{"compound": "P63mc phase of AlN incorporating 3.0×10²¹ Te atoms per cm³ in place of 6.25% of its N atoms", "system": "periodic array of neutral dopants, at the undoped r2SCAN lattice, no spin-orbit coupling", "method": "DFT (r2SCAN)", "remark": "not checked against measurements; the structure may be peculiar to so small a cell", "mean energy of the minority-spin Te p level in the valence band (above the valence band edge) [eV]": -0.080, "bottom of the minority-spin Te p level in the valence band (above the valence band edge) [eV]": -0.61, "top of the minority-spin Te p level in the valence band (above the valence band edge) [eV]": 0.25, "filling of the minority-spin Te p level in the valence band [%]": 100, "share on Te of the minority-spin Te p level in the valence band [%]": 41}